| crystal | functional | remark | magnetic moment per atom [μ_B/atom] |
|---|---|---|---|
| Heusler Ru2MnGe | MS2 | in its own antiferromagnetic order | 0.00 |